1. fragmentation of an isolated GeCl₂(PH₃) molecule into GeCl₂⁻ and PH₃ upon electron attachment: PBE0-D3(BJ)//ωB97X-D3(BJ) (remark: not checked against measurements) 0 K thermochemical threshold energy -1.00 eV
2. unsupported w-GaN(11-20) film (P6_3mc, 10 cation layers), HF adsorbed on both faces, 3 per 29 Å² on each: r2SCAN+rVV10 (remark: not checked against measurements) polar displacement at the film center normalized to the bulk value (along the bulk polar direction) 100 %, absolute in-plane polar displacement of the cations with respect to the anions at mid-film 0.642 Å, out-of-plane cation–anion polar displacement magnitude δ_⊥ at the film center 0.005 Å
3. Ga dangling bond back-bonded to three N atoms near the Al₂O₃/Al₀.₂₅Ga₀.₇₅N(0001) interface, interface 1 (Al₂O₃ on Ga-polar Al₀.₂₅Ga₀.₇₅N(0001)), 0.8 Å into the Al₀.₂₅Ga₀.₇₅N: DFT-HSE06 (remark: one site in one model; this method missed its lab check) isotropic hyperfine coupling constant A_iso of the 69Ga nucleus with the most spin density, charge state 0 2879.3 MHz
4. gas-phase dissociative electron attachment e⁻ + TaO(OMe)2 → Ta(OMe)2 + O⁻: B2GP-PLYP-D3(BJ)//ωB97X-D3(BJ) (remark: not checked against measurements; a ground state's spin is unsure) 0 K thermochemical threshold energy 6.42 eV
5. amorphous Si₃N₄ (NH₂: 4.3 nm⁻², NH: 4.3 nm⁻²), surface N atom (bonded to H and Si, and to O of the adsorbate; 0.5 Å below the adsorbate-free surface's top heavy atom) beside reacted O2 (split into O (on N) and O (on Si)), surface coverage 0.86 nm⁻²: r2SCAN ΔSCF on r2SCAN+rVV10 geometries (remark: its lab check passed, but had no case like this; one small patch, and a learned potential made the glass; the surface is metastable, as it has a lower form; other products may be lower) N 1s core-level shift excluding final-state screening, relative to the same line of the substrate 2.20 eV
6. ZnGaInO₄ (P2/m), Sn_In-Zn_Ga associate, Ga and Zn ordered in rows, charge +1, spin 1/2, on the In site with 6 O at a mean 2.19 Å, about Cs symmetry, nucleus: Zn with 4 O at 1.97 Å, part of the defect, 2.52 Å from the atom with the most spin: DFT-HSE06 ⁶⁷Zn electric quadrupole coupling e²qQ/h 7.90 MHz, asymmetry parameter of the electric-field-gradient (EFG) tensor 0.83, spin density integrated over the atom's Voronoi cell 0.007 electrons, s contribution to the site's PAW-sphere spin magnetisation -0.005 electrons, PAW-sphere p spin population of the atom -0.006 electrons, atomic d spin population ρ_d (PAW sphere) 0.018 electrons
7. polar Pca2₁ phase of HfO₂ with 12.5 cat.% Sc and 12.5 cat.% Nb, σ = 0, single SQS configuration, Hf₂₄Sc₄Nb₄O₆₄: r2SCAN+rVV10 (remark: not checked against measurements) cell length a 5.217 Å, unit-cell parameter b 4.993 Å, c-axis lattice constant 5.027 Å
8. methylated amorphous SiO₂ as a model for SiOCH, with 2.8 Si–CH₃ nm⁻² and 1.4 OH nm⁻², reaction O-H* + Ru(EtCp)2 → O-Ru(EtCp)* + EtCpH (Ru(EtCp)2 = bis(ethylcyclopentadienyl)ruthenium) at a full inhibitor layer of pivalic acid (bound by tBuCOOH + OH* → C5H9O2* + H2O; 0.7 per nm²), 1.45 nm² supercell, gas pressure 10 Pa: transition-state theory on rev-vdW-DF2//r2SCAN+rVV10 (remark: not checked against measurements; one patch of a glass that a learned potential made; the slab may have a lower form; with estimated vibrations) Arrhenius activation energy of the reaction from the adsorbed state at 250 °C 2.35 eV, log10 of the surface reaction rate constant relative to the adsorbed state, k in s⁻¹, T = 250 °C -9.5, log10(k_−1/s⁻¹) for the reverse step at 250 °C 7.3, Arrhenius activation energy for desorption of the gaseous product at 250 °C 1.26 eV, log10 k_des (k_des in s⁻¹) for the gaseous product at 250 °C 7.1, log10 of the fraction of impinging molecules that react at 250 °C -22.6
9. wz-ZnO with a cation-site Mg concentration of 33.3%, uniform switching path through layered-hexagonal, (0001) film, ε_biax = -1%, one quasirandom Zn₃₂Mg₁₆O₄₈ cell: DFT-r2SCAN (remark: not checked against measurements) energy barrier for polarization reversal 261.8 meV per formula unit, E_reversed − E_initial (dopants fixed in place) -0.1 meV per formula unit
10. the Σ61 (954)[-111] symmetric tilt grain boundary in bcc Ta: PBEsol + Landauer transport (remark: the same calculation in r2SCAN missed its lab check; may depend on the cell's size) area-normalized resistance 0.503 fΩ m², mean electron reflection probability 47.1 %, area-normalized Landauer conductance 0.9375 ×10¹⁵ S/m²
11. gaseous AlFI, name: fluoroiodoaluminium: binary-encounter-Bethe (BEB) theory on Hartree-Fock orbitals with an ωB97M-V threshold (remark: not checked against measurements) rate coefficient for ionization by electron impact (Maxwell–Boltzmann distribution, k_BT_e = 2 eV) 4.9e-16 m³/s, rate coefficient for ionization by electron impact (Maxwell–Boltzmann distribution, k_BT_e = 3 eV) 3.3e-15 m³/s, rate coefficient for ionization by electron impact (Maxwell–Boltzmann distribution, k_BT_e = 5 eV) 1.8e-14 m³/s, rate coefficient for ionization by electron impact (Maxwell–Boltzmann distribution, k_BT_e = 10 eV) 7.7e-14 m³/s
12. TiSi(210) slab with one Al atom substituted at the Ti site 5.1 Å below its Si/Ti-terminated surface, axes b < c < a: rev-vdW-DF2 (remark: this method missed its lab check on pure metals) ΔE_sub (Al from Al(s), Ti to Ti(s)) 2.70 eV
13. (2×1) Si(100) with one chlorine atom chemisorbed on each atom of the surface dimers, etch step (*Si)2(*SiCl)SiCl + HCl(g) → (*Si)(*SiCl)SiCl2 + *SiH (HCl breaking the Si-Si back bond; biaxially strained by +2%), computational cell spanning 1.23 nm² in the surface plane: RPBE//r2SCAN+rVV10 (remark: r2SCAN+rVV10 missed its lab check on barriers) activation barrier relative to the adsorbed reactants 2.06 eV, barrier height relative to the separated reactants 2.11 eV, reverse barrier height 1.31 eV, effective barrier (largest energy rise from an earlier to a later state along the pathway) 2.11 eV
14. gas-phase reaction PH2I → PH + HI: PBE0-D3(BJ) (remark: not checked against measurements; the products need a change of spin) one-step enthalpic barrier at 298 K 269.1 kJ mol⁻¹, molar entropy of activation for one step at 298 K and 1 bar 47 J/(mol K)
15. Si–O bond scission in Si(OH)F₂-OSiH₃, a molecular model of SiO₂, via acidic hydrolysis with H₃O⁺ in water, 3 additional explicit water molecules, 1 M etchant, associative mechanism: r2SCAN-D4/SMD//B3LYP-D4 (remark: this method missed its lab check; the change with temperature is unreliable; probably too high, as the hydronium must stay beside the bond) log10 of the per-bond transition state theory rate in s⁻¹ at 80 °C in 1 M etchant 1.4, log10 of the per-bond transition state theory rate in s⁻¹ at 160 °C in 1 M etchant 1.6
16. V_O near the interfaces of SiO₂ on polar-terminated GaN, 5.9 Å inside the a-SiO₂ layer, measured from interface 2 with the N-face (000-1) of GaN, site bonded to 2 Si atoms, with the Fermi level at the GaN VBM and the O₂ molecule as the chemical-potential reference: HISS (remark: one site in one model; includes a wider rearrangement of the stack; not converged with the cell's size; not checked against measurements) defect formation energy E_f for q = +2 0.77 eV, defect formation energy E_f for q = +1 3.84 eV
17. Si₄O₅N₂ in non-crystalline form, one H2 molecule, static, min.-energy site, 1 cell, d(center–nearest atom) = 3.17 Å in pristine glass, min. contact d(H···O) = 2.89 Å: r2SCAN+rVV10 (remark: a learned potential made the glass) net Bader charge on the molecule 0.00 e, intramolecular bond distance 0.747 Å, Δr_max of the host atoms 0.01 Å, ΔE_strain of the amorphous host 0.00 eV
18. RuAl(110) (clean surface), surface Al atom (bonded to 6 Ru and 4 Al, and to Hf of the adsorbate; 0.1 Å above the adsorbate-free surface's top heavy atom) beside intact adsorbed HfCp(NMe2)3, surface coverage 1.00 nm⁻²: r2SCAN on r2SCAN+rVV10 geometries (remark: partly dissociated, with a bond stretched by over 18%; at best metastable, as a reacted form is lower) ground-state QTAIM charge of Al 1.80 e, Bader charge of Al with the core hole (hole charge included) 0.34 e
19. electron-impact ion-pair formation from gas-phase (CF₃)₂CHOH giving (CF₃)₂COH⁺ and H⁻, parent molecule: hexafluoroisopropanol: CCSD(T)//ωB97X-D3(BJ) (remark: not checked against measurements) 0 K thermochemical threshold energy 12.12 eV
20. Cu(111) (clean surface), reaction CoCp2 → C10H9Co* + H* (by C-H scission; CoCp2 = bis(cyclopentadienyl)cobalt) at a full inhibitor layer of acetylacetone (enol) (bound by Hacac → C5H7O2* + ½ H2; 2.7 per nm²), less one molecule per cell,, cell footprint 1.48 nm²: optB88-vdW//r2SCAN+rVV10 (remark: not checked against measurements; the inhibitors move aside, over an unknown barrier) TS energy relative to separated reactants 0.08 eV, activation energy from the adsorbed state 1.33 eV, E_TS(inhibited) − E_TS(uninhibited), each at its best site 0.07 eV, reaction energy with the products still adsorbed, referenced to the separated reactants -0.78 eV
21. the gas-phase reaction SnH3(iBu) → SnH4 + Me2C=CH2: r2SCAN-D4//PBE0-D3(BJ) (remark: not checked against measurements) reaction enthalpy ΔH_r at T = 298 K 83.8 kJ mol⁻¹
22. gaseous AlCl(NHMe), name: chloro(methylamido)aluminium: ωB97M-V//ωB97X-D3(BJ) Al 3s character of the added electron's orbital in the geometry-optimised anion 50 %, Al 3p character of the added electron's orbital in the geometry-optimised anion 25 %, Cl 3p character of the added electron's orbital in the geometry-optimised anion 9 %, share of the attached electron's orbital in the relaxed anion not accounted for by the isolated atoms' occupied shells 6 %, root-mean-square radius of the excess electron's orbital at the optimized anion geometry 2.0 Å
23. saddle point for the gas-phase MoF₆ + SiH(CH₃)₃ → MoHF₅ + SiF(CH₃)₃ ligand-exchange reaction, singlet PES: ωB97X-D3(BJ) r_Mo–F (breaking bond) 2.00 Å, Mayer bond order for the Mo-F bond being cleaved 0.57, r_Si–H (breaking bond) 1.67 Å, Mayer bond order for the Si-H bond being cleaved 0.34, r_Mo–H (forming bond) 1.76 Å, forming-bond Mo-H Mayer BO 0.57
24. gas-phase reaction AlMe2(NH2) → AlMe(NH2) + Me: PBE0-D3(BJ) r(Al-C), leaving ligand, reactant geometry 1.953 Å, total bond order to the leaving ligand (Wiberg-Mayer analysis) 0.82, relaxed bond force constant k_relaxed for the bond that dissociates 231 N/m, q_Bader(leaving ligand) in the reactant -0.76 e, unrelaxed electronic dissociation energy 389 kJ mol⁻¹
25. freestanding (010)-oriented monoclinic Hf₀.₅Zr₀.₅O₂ (P21/c) thin film with a thickness of 6 cation layers, alternating planes of hafnium and zirconium, 2 by 1 cell, pristine surfaces: r2SCAN+rVV10 (remark: not checked against measurements) mean bond length of surface oxygen with 2 cation neighbours 1.98 Å, average Bader charge of surface O_2c -1.24 e, mean bond length of surface oxygen with 4 cation neighbours 2.23 Å, average Bader charge of surface O_4c -1.37 e
26. TaCl₅ + Si₂Cl₆ → Ta(SiCl₃)Cl₄ + SiCl₄ (silylation, gas phase): r2SCAN-D4//ωB97X-D3(BJ) (remark: not checked against measurements; a far lower saddle may exist) enthalpy barrier at 298 K with respect to the free reactants on the singlet potential energy surface 175.2 kJ mol⁻¹
27. TaAl₃ (100) (I4/mmm), axes: 3.8 × 3.8 × 8.6 Å: optB88-vdW//rev-vdW-DF2 (remark: not checked against measurements) work function Φ 4.53 eV [experimental value: TaAl3 (phase not stated): work function 3 eV (1500 K, approximate)]
28. gaseous ReO3Br, name: bromotrioxorhenium: CCSD(T)//ωB97X-D3(BJ) (remark: not checked against measurements) IP_vert 12.08 eV, adiabatic IE 11.88 eV, vertical electron affinity (VEA) 1.37 eV, adiabatic electron affinity (EA_a) 1.91 eV, negative-ion vertical detachment energy 2.31 eV
29. bare Co(0001), S atom (in CH3S; bonded to C, and to 3 Co of the surface) of reacted MeSH (split into CH3S (on Co) and H (on Co)), coverage 1.19 per nm²: r2SCAN on r2SCAN+rVV10 geometries (remark: other products may be lower) ground-state QTAIM charge of S -0.46 e, Bader charge of S with the core hole (hole charge included) -0.41 e, ΔN_Bader of the adsorbate (core-hole state minus ground state, overestimates charge transfer) 0.81
30. bare Mo(110) slab, reacted InCl3 (split into In (on Mo) and 3 × Cl (on Mo)), surface coverage 0.89 nm⁻²: r2SCAN on r2SCAN+rVV10 geometries (remark: other products may be lower) work function Φ of the adsorbate/substrate system 4.39 eV
31. Bi₂Pd₅ (C2/m), r2SCAN-relaxed structure, b < c < a: PBEsol + Boltzmann transport with a constant mean free path (remark: the same calculation in r2SCAN missed its lab check) direction-averaged ordinary low-field Hall coefficient R_H at 295 K (negative for electrons) -0.392 ×10⁻¹⁰ m³/C
32. Ga_Al near the a-Al₂O₃/a-InGaZn₄O₇ interface, a-InGaZn₄O₇ side, 0.1 Å from interface 1, site with 5 O nearest neighbors: DFT-r2SCAN (remark: one site in one model; shallow levels aren't counted) equilibrium charge state over the entire bandgap of amorphous InGaZn₄O₇ 0.00 e